crystal & case & functional & remark & DOS near EF (about ±0.2 eV) [states/eV per atom] \\
\hline
high-temperature LaIr2Si2 & -1% axial strain in the [001] direction & PBE & doubtful & 0.591 \\